Calculated properties

[DFT-HSE06] monoclinic Na2Lu2B2TeO10 (space group P21/c, #14): computed band-gap energy = 5.03 eV